1. Zn3(PO4)2·8H2O (C2/m): r2SCAN+rVV10 hole density of states mass 8.0 m_e, effective density of valence states at 300 K 5.7e+20 per cm³, distance to the next valence band 0.12 eV
2. CuMnRbSSe₂ (P2₁/m): HSE06 hybrid DFT calculated band gap 0.00 eV